DFT results

tetragonal Hf2MnIr (P4/mmm, tetragonal) was studied in r²SCAN, where its mean interband ε2 from 800 to 2500 nm equals 34.
Within r²SCAN, hexagonal SrRh6SiP3 (P-6m2, hexagonal) is found to have a mean interband ε2 from 800 to 2500 nm of 27.
LaScAu2Ga2 (P-3m1) was studied in r²SCAN, where its mean interband ε2 from 800 to 2500 nm equals 26.
Within r²SCAN, orthorhombic Hf5Ga6 (Cmmm, orthorhombic) is found to have a mean interband ε2 from 800 to 2500 nm of 27.
Within r²SCAN, monoclinic Sc2IrSi (P21/m, monoclinic) is found to have a mean interband ε2 from 800 to 2500 nm of 29.
orthorhombic TiAuGaAl (Pmmm, orthorhombic) was studied in r²SCAN, where its mean interband ε2 from 800 to 2500 nm equals 21.
tetragonal CaAl4 (I4/mmm, tetragonal) was studied in r²SCAN, where its mean interband ε2 from 800 to 2500 nm equals 20.
tetragonal La2Ir4AgGe3 (P-4m2, tetragonal) was studied in r²SCAN, where its mean interband ε2 from 800 to 2500 nm equals 30.
LaMg3Sn2 (C2/m) was studied in r²SCAN, where its mean interband ε2 from 800 to 2500 nm equals 32.
hexagonal Zr2Ru12Si7 (P-6, hexagonal) was studied in r²SCAN, where its mean interband ε2 from 800 to 2500 nm equals 46.
Within r²SCAN, orthorhombic Pt2Cu2P (Ccc2, orthorhombic) is found to have a mean interband ε2 from 800 to 2500 nm of 28.
TiAgZn4 (P6/mmm) was studied in r²SCAN, where its mean interband ε2 from 800 to 2500 nm equals 25.
Within r²SCAN, tetragonal NiRh2Cu (P4mm, tetragonal) is found to have a mean interband ε2 from 800 to 2500 nm of 92.
Ti2Au3Zn3 (R3m) was studied in r²SCAN, where its mean interband ε2 from 800 to 2500 nm equals 37.
rhombohedral BaAu6Al (R-3m, rhombohedral) was studied in r²SCAN, where its mean interband ε2 from 800 to 2500 nm equals 33.
monoclinic Hf2CoIn (C2/m, monoclinic) was studied in r²SCAN, where its mean interband ε2 from 800 to 2500 nm equals 36.